According to HSE06, the (001) surface of Cu2ZrF8 (I222) (ending in 2 F over Cu and 2 F, from the bulk band edges) has an electron affinity of 4.33 eV.
According to DD-RSH-CAM, a H interstitial defect (H(i)) in orthorhombic MgZnSe2 (Pna2_1, no. 33) has a (+1/-1) CTL above the VBM of 2.29 eV and a (+1/-1) CTL below the CBM of 1.62 eV.
At the r2SCAN with HSE06 band edges level, F on O's site in BaGa2Si2O8 (C2/c) (site 8f at 0.14 0.05 0.4) shows a (+1/-1) CTL above the VBM of 4.53 eV and a (+1/-1) CTL below the CBM of 1.47 eV.
According to r2SCAN, WNi6Ga (P4/mmm) has a smallest nickel–nickel separation d_min of 2.51 Å, a d_NN(W–Ni) of 2.51 Å and a d_NN(Ni–Ga) of 2.52 Å.
According to r2SCAN, the (110) surface of Zn2Ti3O8 (C2/m) (ending in O over O and Zn, from the bulk band edges) has an electron affinity of 4.23 eV.
According to r2SCAN, a (110)-oriented cubic Ba2MgMoO6 surface (Fm-3m, no. 225) (outermost layer 2 O, subsurface Ba2MgMoO2) has an occupied surface-state energy referenced to the valence band top of 0.49 eV and an average surface stress (f_xx + f_yy)/2 (positive in tension) of 0.3 N/m.
According to r2SCAN, a dilute V solute in ZrRh (Pnma) (remark: it replaces Zr) has a solution energy at the solubility limit of 0.91 eV, a change in volume on solute incorporation of -6.9 Å³ per solute atom and an impurity magnetic moment of 1.6 μB.
At the r2SCAN level, the (100) surface of Ba2DyNbO6 (Fm-3m) (ending in O over 2 Ba, from the bulk band edges) (remark: 4f levels left out) shows an electron affinity of 0.79 eV.
According to r2SCAN, a neutral vacant O site (Va(O)) in rhombohedral CuZnTi(PO4)3 (R3c, no. 161) (18b position, fractional coordinates (0.13, 0.47, 0.12), oxygen-rich conditions) has an energy of formation of 1.12 eV.
At the r2SCAN with HSE06 band edges level, Li at the Be position (Li(Be)) in tetragonal Be2SnGeP4 (I-4, no. 82) (Wyckoff position 2c at (0, 0.5, 0.25), growth conditions giving the defect its lowest formation energy) shows a ΔE_f(q = 0) with the Fermi energy at the VBM of 1.54 eV and a ΔE_f(q = -1) with the Fermi energy at the VBM of 1.59 eV.
According to r2SCAN+U, rhombohedral NiMnF6 (R-3, no. 148) has a total magnetic moment per atom of 0.62 μB per atom. As measured, it has a saturation moment per atom of 0.569 μB (LiSbF6 type, 4.2 K, magnetization vs 1/H).
At the r2SCAN with HSE06 band edges level, a vacant Sb site (Va(Sb)) in clinocervantite (antimony tetroxide) (Wyckoff position 4e (0, 0.21, 0.25), at the chemical potential limit most favorable to the defect) shows a ΔE_f(q = -2) with the Fermi energy at the VBM of 6.12 eV and a ΔE_f(q = -3) with the Fermi energy at the VBM of 7.57 eV.
At the r2SCAN level, a (20-1)-oriented monoclinic HfNbCoSi2 surface (C2/m, no. 12) (outermost layer Hf, subsurface NbSi) shows a vacuum work function of 3.66 eV.
According to r2SCAN, a (210) slab of ullmannite (nickel antimony sulfide) (outermost layer 2 S, subsurface Ni) has an average surface stress (f_xx + f_yy)/2 (positive in tension) of 0.8 N/m.
According to r2SCAN with HSE06 band edges, N at the S position (N(S)) in orthorhombic AgBiSCl2 (Cmcm, no. 63) has a (0/-1) CTL above the VBM of 0.64 eV and a (0/-1) CTL below the CBM of 1.32 eV.
At the HSE06 level, a substitutionally disordered alloy of Ge0.867Ru0.133Te (R3m, no. 160) shows a calculated E_g of 0.37 eV.
According to r2SCAN, a (11-1)-oriented monoclinic MgNbF6 surface (C2/m, no. 12) (outermost layer a half-occupied layer of F, subsurface F) has an occupied surface-state energy referenced to the valence band top of 0.35 eV and an average surface stress (f_xx + f_yy)/2 (positive in tension) of 0.0 N/m.
At the r2SCAN level, sodalite-type tetracalcium trialuminate shows a heat of formation of -3.28 eV/atom.
At the HSE06 level, a native O interstitial (O(i)) in rock-salt calcium oxide shows a (+1/0) CTL above the VBM of 0.18 eV, a (+1/0) CTL below the CBM of 5.13 eV, a (0/-2) CTL above the VBM of 3.61 eV and a (0/-2) CTL below the CBM of 1.71 eV.
At the r2SCAN with HSE06 band edges level, a vacant Ba site (Va(Ba)) in rhombohedral Ba2ZnTeO6 (R-3m, no. 166) (6c site (0, 0, 0.28)) (remark: The perfect crystal gains by a distortion that a defect or a carrier set off in another calculation, so it is probably unstable at 0 K, and these numbers are for the undistorted form) shows a no. of unpaired e⁻ (charge +1) of 1, a no. of unpaired e⁻ (charge 0) of 0.00, a no. of unpaired e⁻ (charge -1) of 1 and a no. of unpaired e⁻ (charge -2) of 0.00.
At the r2SCAN+rVV10 level, orthorhombic lanthanum oxynitrate (LaO(NO3)) (Pcca, no. 54) shows an energy of exfoliation of 29.7 meV/Å^2, an E_exfoliation of 42 meV atom⁻¹, an ionisation energy of the monolayer of 8.41 eV and an electron affinity of the monolayer of 4.61 eV.
According to r2SCAN+rVV10, tetragonal AgCd2AlTe4 (I-42m, no. 121) has an energy above hull (E_hull) of 1 meV atom⁻¹, a cohesion energy of 2.91 eV/atom, a ρ_calc of 5.58 g/cm3 and a SOC-corrected formation energy of -0.447 eV/atom.
At the HSE06 level, a native Ge interstitial (Ge(i)) in triclinic lutetium pyrogermanate (Lu2Ge2O7) (P-1, no. 2) shows a (+4/+2) CTL above the VBM of 2.54 eV, a (+4/+2) CTL below the CBM of 2.76 eV, a (+2/0) CTL above the VBM of 3.45 eV, a (+2/0) CTL below the CBM of 1.85 eV, a (0/-2) CTL above the VBM of 4.48 eV and a (0/-2) CTL below the CBM of 0.83 eV.
According to r2SCAN, Co diffusing interstitially in monoclinic zirconia (charge state +2, unpaired electrons: 1) (remark: If the spin changes on the way, to 3 unpaired electrons, the barrier in r2SCAN could be as low as 2.90 eV; If the spin changes on the way, to 3 unpaired electrons, the barrier in HSE06 could be as low as 2.59 eV; this method missed its lab check) has a migration energy barrier in the [1 0 1] direction of 3.29 eV.
According to HSE06, Ag diffusing interstitially in tetragonal strontium titanate (charge state +2, unpaired electrons: 1) (remark: this method missed its lab check) has a migration energy for three-dimensional diffusion of 2.10 eV.
At the r2SCAN level, a (021)-oriented orthorhombic HfTi2O surface (Cmmm, no. 65) (outermost layer Ti, subsurface HfO) shows a shift of the outer Ti atoms toward the vacuum, relative to the slab midplane of -0.21 Å.
According to HSE06, interstitial Pb in pre-perovskite PbTiO3 (I4/m) has a (+2/+1) CTL above the VBM of 2.33 eV, a (+2/+1) CTL below the CBM of 1.19 eV, a (+1/0) CTL above the VBM of 2.79 eV and a (+1/0) CTL below the CBM of 0.73 eV.
According to r2SCAN+rVV10 with HSE06 band edges, a vacant Ti site (Va(Ti)) in ilmenite-type TiSnO3 (at the chemical potential limit most favorable to the defect) (remark: further charges may be stable) has a ΔH_f (E_F = E_VBM + E_g/2) of 2.80 eV.
According to r2SCAN, a (100)-oriented tetragonal LaCoIn5 surface (P4/mmm, no. 123) (outermost layer 3 In, subsurface LaCoIn2) has a vacuum work function of 4.27 eV.
According to HSE06, As vacancy in Ca5Ga2As6 (Pbam) (site 4h at 0.02 0.41 0.5) has a (+1/0) CTL above the VBM of 0.46 eV, a (+1/0) CTL below the CBM of 0.24 eV, a (0/-1) CTL above the VBM of 0.46 eV and a (0/-1) CTL below the CBM of 0.24 eV.
According to HSE06, the In-Si pair (In(Ga)–Si(As)) in ZB gallium arsenide has a binding energy (E_F at midgap, positive means attraction) of -0.08 eV and a binding energy (E_F at the CBM, positive means attraction) of -0.08 eV.
At the r2SCAN with HSE06 band edges level, interstitial Al in Al2SiO5 (Pnnm) (remark: further charges may be stable) shows a no. of unpaired e⁻ (charge +3) of 0.00, a no. of unpaired e⁻ (charge +2) of 1 and a no. of unpaired e⁻ (charge +1) of 0.00.